Crystal, Symmetry, System, Functional, Calculated Eg [eV], observed
tantalum vanadium sulfide (Ta3VS10), No. 99, external pressure of 1 GPa, vdW-DF-cx, 0.00, -
gallium aluminum phosphide (GaAl2P3), No. 119, -, PBE, 1.64, -
intermetallic NbAg, No. 123, -, rSCAN, 0.00, -
ordered Zr0.5Hf0.5MoSi2, No. 25, external pressure of 4 GPa, WC, 0.00, -
gold bismuth sulfide (AuBiS2), No. 38, -, vdW-DF-C09, 0.00, -
HTaO3, No. 148, -, RPBE, 2.80, "HTaO3 (phase not stated): optical gap = 4.7 eV (powder, described as N-doped, UV-vis diffuse reflectance)"
BN, No. 216, external pressure of 6 GPa, PBE, 4.47, "BN (cubic, F-43m) at ambient pressure: band gap = 6.4 eV"
La2S2Te, No. 139, -, GW (G0W0@PBE), 1.91, -
Cd3S2Se, No. 156, -, SCAN, 1.06, -
Al2PAs, R3m, -1.2% biaxial strain in the (11-20) plane, PBE+D3(BJ), 1.21, -
InF3, Pm-3m, -, vdW-DF-C09, 3.31, InF3 (R-3c): band gap = 8.2 eV
zinc-blende CuCl, F-43m, started as R3m, LDA, 0.53, "band gap = 3.43 eV (zincblende, direct, Gamma6-Gamma7)"
ordered PbHf0.5Ti0.5O3, No. 123, -, PBE, 1.69, -
Hf3ZrO8, Amm2, -, HSEsol, 6.02, -
Hf2Nb3CN4, No. 8, strained +1.5% in shear between [001] and [010], optB88-vdW, 0.00, -
barium titanium tin oxide (Ba2TiSnO6), No. 225, -, PBE0, 5.25, -